Zr$_6$Pd$_7$Al$_{16}$ (Fm$\bar{3}$m, No. 225) by r²SCAN -> total magnetic moment per atom 0.00 μ_B/atom
Th$_4$P$_3$S (R$\bar{3}$m, No. 166) by r²SCAN -> total magnetic moment per atom 0.00 μ_B/atom
AgAu$_3$In (P2$_1$/m, No. 11) by r²SCAN -> total magnetic moment per atom 0.00 μ_B/atom
PbY$_4$N$_3$ (P6$_3$/mmc, No. 194) by r²SCAN -> total magnetic moment per atom 0.00 μ_B/atom
KTe$_3$O$_6$F (R$\bar{3}$, No. 148) by r²SCAN -> total magnetic moment per atom 0.00 μ_B/atom
KCl$_5$ (P$\bar{1}$, No. 2) by rev-vdW-DF2 -> total magnetic moment per atom 0.00 μ_B/atom
chalcopyrite silver gallium telluride by r²SCAN0 -> total magnetic moment per atom 0.00 μ_B/atom
Zn$_2$V$_3$O$_8$ (P6$_3$mc, No. 186) by HSE (remark: the magnetic order is undecided) -> total magnetic moment per atom 0.23 μ_B/atom
Zr$_2$B (R$\bar{3}$m, No. 166) by r²SCAN (remark: the magnetic order is undecided) -> total magnetic moment per atom 0.00 μ_B/atom
ThNi$_2$In$_2$ (P4/nmm, No. 129) by r²SCAN -> total magnetic moment per atom 0.00 μ_B/atom
rutile zinc fluoride (P4$_2$/mnm, No. 136) by r²SCAN -> total magnetic moment per atom 0.00 μ_B/atom
AlVO$_3$ (P$\bar{1}$, No. 2) by r²SCAN+U -> total magnetic moment per atom 0.00 μ_B/atom
Hf$_6$C$_5$O (C2/m, No. 12) by r²SCAN -> total magnetic moment per atom 0.00 μ_B/atom
kalicinite (potassium bicarbonate) by r²SCAN+rVV10 -> total magnetic moment per atom 0.00 μ_B/atom
Li$_2$La$_2$Co$_{15}$ (R$\bar{3}$m, No. 166) by r²SCAN -> total magnetic moment per atom 1.29 μ_B/atom
FeCo$_3$Ge (Cmcm, No. 63) by r²SCAN -> total magnetic moment per atom 1.51 μ_B/atom